Crystal  Space group  System  Method  Remark  Substitution energy [eV]
Ag2CuSn  P4/mmm  Mn substituting for Cu, 1 in 8  r²SCAN  -  -0.3
hexagonal CaCo6As4  P-6m2, No. 187  Pd_{Co} center (11-fold site), 1-in-18 replacement  GGA-PBEsol  doubtful: the cells may be in different spin or electronic states, so their differences needn't come from the stated change  0.1
Ag2CdGeS4  Pmn21  Bi substituting for Cd, 1 in 4  HSE  -  2.2
cubic ordered Mg0.75Cd0.25S  P-43m, No. 215  Hg_{Cd} center, 1-in-8 replacement  HSE  doubtful: it includes the strain energy of another functional's geometry  1.1
keithconnite (Pd20Te7)  -  Br_{Te} center (12-fold site), 1-in-14 replacement  HSE  doubtful: it includes the strain energy of another functional's geometry  2.1
orthorhombic TiPtPd  Pnma, No. 62  Zr_{Ti} center, 1-in-8 replacement  PET-OMat-S (machine-learned potential)  -  -0.2
hexagonal Zr2MoB6  P6/mmm, No. 191  Ti_{Zr} center, 1-in-12 replacement  MACE-MPA-0 (machine-learned potential)  -  0.0
orthorhombic MgAuCuO4  Imma, No. 74  Li_{Mg} center, 1-in-4 replacement  r²SCAN+D3(BJ)-ATM+SOC  doubtful: it includes the strain energy of another functional's geometry  2.8